DFT results

Calculations on bis(ethylcyclopentadienyl)ruthenium adsorbed on a full inhibitor layer of trimethylamine (bound by NMe3 → C3H8N* + ½ H2; 3.2 per nm²), less one molecule per cell, on clean Ru(0001) surface (cell footprint 1.57 nm²) with transition-state theory on r²SCAN+rVV10 (remark: not checked against measurements; with estimated vibrations) yield an activation energy for molecular desorption from the Arrhenius equation at 250 °C of 0.87 eV, a log10 of the desorption prefactor of the molecularly adsorbed species in s⁻¹ at 250 °C of 18.2, a log10 of the first-order rate constant for molecular desorption in s⁻¹ at 150 °C of 7.9, a log10 of the first-order rate constant for molecular desorption in s⁻¹ at 250 °C of 9.9 and a log10 of the first-order rate constant for molecular desorption in s⁻¹ at 350 °C of 11.2. Calculations on the $\mathrm{v_{Al}}$ defect in theta-Al$_2$O$_3$ (charge -1, spin 1, on the Al site with 4 O at a mean 1.77 Å, about C2h symmetry, nucleus: Al with 6 O at 1.85 to 2.02 Å, 1.89 Å from the atom with the most spin, mean of 4 alike) with HSE06 (remark: the isotropic part lacks core polarization) yield a smallest-magnitude principal value of the ²⁷Al hyperfine tensor of -11.0 MHz, an aluminum-27 A-tensor principal value ranked second by magnitude of -12.9 MHz and a ²⁷Al principal hyperfine constant A$_{ii}$ (largest in magnitude) of -13.0 MHz. Calculations on regular Hf-O bond near the a-HfO$_2$/a-InGa$_3$Zn$_2$O$_8$ interface (1.7 Å into the amorphous HfO2 from interface 1, total charge 0, reaction: Hf-O + H2 → Hf-H + H-O) with HISS + transition-state theory with a kT/h prefactor (remark: one path at one site in one model; not checked against measurements) yield a log10 k$_f$ (k$_f$ in s⁻¹, ZPE-corrected) at 125 °C of -4.3, a log10 k$_f$ (k$_f$ in s⁻¹, ZPE-corrected) at 400 °C of 3.0, a log10 of the ZPE-corrected reverse rate constant in s⁻¹ at 125 °C of 5.0 and a log10 of the ZPE-corrected reverse rate constant in s⁻¹ at 400 °C of 8.5. Calculations on an O atom (neighbours Zn at 1.93 Å (which has 3 O), Zn at 1.93 Å (4 O), Zn at 1.99 Å (4 O), Zn at 2.27 Å (4 O); 2.51 Å from the defect) at interstitial H (charge 0; as H on metal; nearest metals Zn at 1.7 Å, Zn at 1.9 Å, Ga at 2.9 Å, Zn at 3.6 Å and Ga at 3.7 Å) in gallium zinc oxide (amorphous, 1 Ga per 2 Zn) with r2SCAN (remark: a learned potential made the glass; the structure isn't a minimum in HSE06; this form is never the stable one in HSE06) yield a s-orbital spin population in the atom's PAW sphere of 0.004 electrons and a p component of the local spin magnetization in the PAW sphere of 0.111 electrons. With HSE06 on r²SCAN geometries, we obtain for a Ga atom (bonded to 4 O; 3.49 Å from the defect) at an O vacancy holding one H (charge +1; as H on metal; the missing O was bonded to 2 In, 1 Ga and 1 Zn; nearest metals Ga at 2.0 Å, In at 2.0 Å, In at 2.5 Å, Zn at 2.8 Å and Zn at 3.5 Å) in amorphous InGaZnO$_4$ with a low mass density of 4.75 g cm⁻³ (remark: such values missed their lab check; a learned potential made the glass) a ⁷¹Ga NMR quadrupolar coupling parameter C_Q of -19.6 MHz. Calculations on the gas-phase reaction MoF5 + NH3 → MoF4(NH2) + HF with ωB97M(2)//PBE0-D3(BJ) (remark: not checked against measurements) yield a ΔrH(298 K) of -21.9 kJ/mol. With HSE06-D3(BJ)//r²SCAN+rVV10, we obtain for the reaction N-H* + MoO2Cl2 → N-MoO2Cl* + HCl at a full inhibitor layer of butylamine (bound by BuNH2 → C4H11N*; 1.7 per nm²), less one molecule per cell, on a-Si$_3$N$_4$ slab terminated by NH$_2$ (4.3 nm⁻²) and NH (4.3 nm⁻²) (cell footprint 1.16 nm²) (remark: not checked against measurements; from a constrained structure, not a true saddle; its edge-sharing tetrahedra may be unusually reactive; one patch of a glass that a learned potential made; the products lie above the transition state; the slab has a lower form) a TS energy relative to separated reactants of -1.34 eV. With r2SCAN, we obtain for an interstitial Zn solute atom in hydrogenated amorphous silicon carbonitride SiCN:H (21% H) (q = 0, cell-to-cell mean) (remark: the glass is a bond-switching model; the guest binds to a flaw of the glass in some cells) an atoms-in-molecules charge of Zn in the pre-migration state of 0.70 e, a total magnetisation at the starting point of the migration path of 0 μB, a distance between Zn and the closest neighboring atom in the initial configuration for migration of 1.85 Å and an elastic strain energy of the glass network at the start of migration of 1.75 eV.